Computed values

| Formula | System | Functional | Remark | Nuclear quadrupole coupling constant C_Q of ¹⁷O [MHz] |
|---|---|---|---|---|
| a-InGaZnO₄ (low density, 4.75 g/cc) | O atom (bonded to 1 In, 1 Ga and 1 Zn; 3.46 Å from the defect) at interstitial H (charge -1; as H on metal; nearest metals Ga at 1.5 Å, Ga at 3.2 Å and In at 4.0 Å) | HSE06 on r²SCAN geometries | such values missed their lab check; a learned potential made the glass; usually not the lowest form at this charge | 3.22 |